Computed values

Mo(OH)Cl₄* → MoOCl₄* + H* on Mo(321) by rev-vdW-DF2 (remark: this method puts whole depositions too far uphill) => reaction energy E_rxn, non-interacting separate adsorbates -1.03 eV
reaction Ru(EtCp)(dmpd)* → Ru(dmpd)* + (EtCp)* on Ru(0001), dmpd: 2,4-dimethylpentadienyl by r2SCAN+rVV10//rev-vdW-DF2 (remark: this method puts whole depositions too far uphill; an adsorbed state has a lower form, perhaps behind a barrier) => reaction energy E_rxn, non-interacting separate adsorbates -2.73 eV